compound & case & functional & remark & Gibbs energy of the reactant complex relative to the separated reactants (25 °C) [kJ/mol] & Gibbs energy of the first intermediate relative to the separated reactants (adduct, 25 °C) [kJ/mol] & Gibbs energy of the second intermediate relative to the separated reactants (with the bond broken and a new group on the center, 25 °C) [kJ/mol] & Gibbs energy of the third transition state relative to the separated reactants (2 H transfers, 25 °C) [kJ/mol] & Gibbs energy of the product complex relative to the separated reactants (25 °C) [kJ/mol] \\
\hline
water-induced Si–Ge bond scission in aqueous SiH(GeH$_{3}$)(SiH$_{3}$)-GeH$_{3}$ (a molecular model of SiGe) & pure water, 3 explicit water molecules added, via the associative pathway & LC-ωPBE-D3(BJ)/SMD//B3LYP-D4 & this method missed its lab check & 19.5 & 127.2 & 126.5 & 122.1 & -12.8 \\